At the r²SCAN level, BrGaSe (R3m, no. 160) shows a me* of 0.20 m_0.
At the r²SCAN level, Bi2O4Sr (I4/mmm, no. 139) shows a me* of 0.36 m_0.